{"compound": "V4SiGe3", "space_group": "R3, No. 146", "method": "LDA", "remark": "doubtful: it includes the strain energy of another functional's geometry", "ΔE_mix vs. P213 VGe and P213 VSi [meV atom⁻¹]": 6.328}
{"compound": "V2SiGe", "space_group": "P21, No. 4", "method": "LAK", "remark": "doubtful: it includes the strain energy of another functional's geometry", "ΔE_mix vs. P213 VGe and P213 VSi [meV atom⁻¹]": 10.39}